monoclinic Sn$_{6}$Ge$_{3}$Si$_{5}$ (Cm), aluminum on the tin site (Al$_{Sn}$) (site 3 of 6), on 1 of 18 sublattice sites | DFT (PBEsol) | substitution energy -0.01 eV
hexagonal GaMn$_{4}$C$_{2}$As (11$\bar{2}$0) surface (P$\bar{6}$m2), 5.8 Å slab | DFT (LDA) | work function 4.62 eV
hexagonal Sn$_{3}$Pd$_{2}$RuMg$_{3}$ (P$\bar{6}$2m), bismuth on the tin site (Bi$_{Sn}$), on 1 of 9 sublattice sites | hybrid DFT (HSE06) | density of states within about 0.4 eV of the Fermi level 0.326 states/eV per atom
monoclinic HfSeTe (Cm), neutral selenium vacancy defect (Vac$_{Se}$) (site 3 of 3), 27-atom host supercell, chemical potentials taken from the elemental phases | optB88-vdW (remark: doubtful: it includes the strain energy of another functional's geometry) | formation energy 3.94 eV
Mg2Zr2Zn (I4/mmm) | PET-OMat-S (machine-learned potential) (remark: without LO-TO splitting) | highest zone-center phonon 239 cm⁻¹
Hf4SnC2Bi (P-6m2), neutral O interstitial, 32-atom cell, from the pure elements | r2SCAN+rVV10 (remark: doubtful: it includes the strain energy of another functional's geometry) | formation energy -2.80 eV
orthorhombic Ni$_{4}$GeSi (Pmn2$_{1}$) | DFT (PBEsol) | calculated band gap 0.00 eV
monoclinic Si$_{6}$CGe$_{5}$ (C2) | rSCAN (remark: doubtful: it includes the strain energy of another functional's geometry) | formation energy 0.11 eV per atom
orthorhombic Ga$_{4}$CoBa (Pmma), copper on the cobalt site (Cu$_{Co}$), on 1 of 4 sublattice sites | DFT (r2SCAN) | density of states within about 0.4 eV of the Fermi level 0.389 states/eV per atom
hexagonal InIrNb (P$\bar{6}$2m) | PET-OMat-S (machine-learned potential) | volume 17.6 Å³ per atom
rhombohedral HgNa$_{4}$P$_{2}$ (R$\bar{3}$m) | revTPSS | calculated smallest direct gap 1.270 eV
Cu2MnGeS4 (Pmn21), neutral H interstitial, 32-atom cell, from the pure elements | vdW-DF (remark: doubtful: it includes the strain energy of another functional's geometry) | formation energy 0.82 eV
monoclinic Nb$_{2}$Ti$_{2}$Ge$_{7}$Si (C2), neutral germanium antisite on the niobium site (Ge$_{Nb}$) (next to 9 Ge and 1 Si), 24-atom simulation cell | vdW-DF3-opt1 | density of states within about 0.4 eV of the Fermi level 0.393 states/eV per atom
Sc2HfIn (P4/mmm), (110) surface, 6.9 Å film | DFT (r2SCAN) | density of states within about 0.2 eV of the Fermi level 1.142 states/eV per atom
trigonal Ga$_{2}$Au$_{2}$CaSr (P$\bar{3}$m1) | PET-MAD-S 1.6 (machine-learned potential) | elastic constant C44 25.60 GPa | Poisson's ratio (Hill average) 0.316 | longitudinal speed of sound in a polycrystal 3.152 km/s | transverse speed of sound in a polycrystal 1.634 km/s | elastic Debye temperature 190.2 K
CoPdNi2 (P-6m2) | N12 | density of states within about 0.4 eV of the Fermi level 1.334 states/eV per atom | spin polarisation near the Fermi level -67.15 % | largest spin moment on one atom 1.725 μB
trigonal AlIn$_{2}$NAs$_{2}$ (P3m1) | PET-MAD-S 1.6 (machine-learned potential) (remark: without LO-TO splitting) | highest zone-center phonon 520 cm⁻¹
monoclinic CaGe$_{2}$O$_{5}$, iridium on the calcium site (Ir$_{Ca}$), on 1 of 4 sublattice sites | DFT (PBEsol) | calculated gap between filled and empty levels 0.263 eV
tetragonal NiPd$_{4}$Fe$_{4}$ (001) surface (I4/mmm), 7.2 Å slab | hybrid DFT (HSE06) | calculated band gap 0.00 eV
rhombohedral Sn$_{2}$CdAs$_{2}$ (11$\bar{2}$0) surface (R$\bar{3}$m), 4.0 Å slab | PET-OMAD-S (machine-learned potential) | surface energy 0.50 J/m²
trigonal Co$_{3}$RhRu$_{2}$ (P3m1) | DFT (PBEsol) | volume 12.1 Å³ per atom
hexagonal Al$_{2}$SrAs$_{2}$ (11$\bar{2}$0) surface (P6$_{3}$/mmc), 4.0 Å slab | hybrid DFT (HSE06) | electron affinity 2.54 eV
SrMg5P4 (P-3m1), (11-20) surface, 8.4 Å film | HISS | calculated smallest direct gap 2.312 eV
CrIr5 (P4/mmm), Ni substituting for Ir (site 2 of 3), 1 in 45 | SevenNet-l3i5 (machine-learned potential) | substitution energy -0.24 eV
Hf5Rh4Cu (P4/mmm), (110) surface, 6.9 Å film | hybrid DFT (HSE06) | density of states within about 0.2 eV of the Fermi level 0.415 states/eV per atom
hexagonal AlAuTi (11$\bar{2}$0) surface (P$\bar{6}$m2), 4.3 Å slab | rev-vdW-DF2 (remark: doubtful) | density of states within about 0.2 eV of the Fermi level 1.404 states/eV per atom
monoclinic ZnHgCdS$_{3}$ (P2$_{1}$) | SevenNet-0 (machine-learned potential) (remark: without LO-TO splitting) | highest zone-center phonon 281 cm⁻¹
monoclinic Sn$_{3}$GaPt$_{2}$Ca$_{2}$ (010) surface (Cm), 6.6 Å slab | DFT (PBEsol) | density of states within about 0.2 eV of the Fermi level 0.516 states/eV per atom
monoclinic MnCaGe$_{2}$O$_{7}$ (C2), chlorine on the oxygen site (Cl$_{O}$) (site 2 of 4), on 1 of 21 sublattice sites | hybrid DFT (HSE06) | lattice constant a 6.641 Å | lattice constant b 8.543 Å | lattice constant c 4.821 Å | mean distance from the doped site to its 2 nearest neighbours 2.331 Å | change in volume per atom 4.363 %
HfTi4N4 (I4/m), neutral Ti interstitial, 36-atom cell | hybrid DFT (HSE06) | density of states within about 0.4 eV of the Fermi level 0.367 states/eV per atom
orthorhombic Pt$_{3}$Ba$_{2}$ (Cmce) | hybrid DFT (HSE06) | density of states within about 0.2 eV of the Fermi level 0.238 states/eV per atom
monoclinic Zn$_{4}$Mg$_{4}$TeSe$_{7}$ (Pm) | DFT (r2SCAN) | electron effective mass 0.17 electron masses